When Zn2Pb3Mg3S8 (C2/m, no. 12) (constrained to the Mg3Cd3Zn2S8 lattice) is calculated with r2SCAN meta-GGA, the electron band mass is 0.39 m_e.

We ran r2SCAN meta-GGA on ScInZn4O7 (P6_3/mmc, no. 194) (+3% biaxial strain parallel to (0001)) and found that its electron band mass is 0.23 m_e.

We ran PBE+D3(BJ) on MoWSSe3 (P3m1, no. 156) (-2.25% (0001) biaxial strain, out-of-plane dimension fixed) and found that its electron band mass is 0.42 m_e.

When CsLuTi2O6 (Amm2) (at 4.5 GPa) is calculated with r2SCAN meta-GGA, the electron band mass is 1.56 m_e.

We ran DFT (PBE) on Mg2GaAlIn2O8 (Pm, no. 6) and found that its electron band mass is 0.27 m_e.

We ran DFT (PBEsol) on K3Br2I (P-6m2, no. 187) and found that its electron band mass is 0.37 m_e.

We ran AM05 on ScLaO3 (P3m1, no. 156) and found that its electron band mass is 1.00 m_e.

We ran PBEsol+D3 on Ba3AsPO8 (R3m) (+1.5% uniaxial strain along [0001]) and found that its electron band mass is 0.49 m_e.

When SnPbBr6 (R3, no. 146) is calculated with PBEsol+D3(BJ), the electron band mass is 1.09 m_e.

We ran DFT (PBE) on CdB2ZrO6 (R-3, no. 148) (-1% biaxial strain parallel to (0001)) and found that its electron band mass is 0.68 m_e.

When InPS4 (I-4, no. 82) (+1% uniaxial strain parallel to [100]) is calculated with DFT (PBE), the electron band mass is 0.43 m_e.

We ran r2SCAN meta-GGA on spinel Sn3N4 and found that its electron band mass is 0.12 m_e.

When Cd3Mg3S5Se (P3m1, no. 156) is calculated with r2SCAN meta-GGA, the electron band mass is 0.24 m_e.

When ScAgF4 (R-3m, no. 166) is calculated with DFT (PBE), the electron band mass is 0.65 m_e.

We ran r2SCAN meta-GGA on ZnAl2O4 spinel (Fd-3m) (+2.4% biaxial strain in the (001) plane) and found that its electron band mass is 0.36 m_e.

We ran DFT (PBEsol) on Al5In2AsSb4P2 (Cm, no. 8) (+1% uniaxial strain parallel to [100]) and found that its electron band mass is 0.09 m_e.